DFT results

Task: estimate the rev-vdW-DF2 result for the band of the C-C stretch of CH bonded to two C and Hf (the lower in wavenumber of 2 such; 2 modes per cell) at the reacting site after the step O-Hf(C5H5)2Cl* + H2O → O-Hf(C5H5)2(OH)* + HCl (earlier: HfCp2Cl2 binds at O-H and loses Cl as HCl) on SiO2(101) (α-cristobalite, 4.9 single silanols/nm²) (simulation cell of 1.6 nm²) (remark: the product may have lower forms).
Answer: average length of the stretching bonds 1.421 angstrom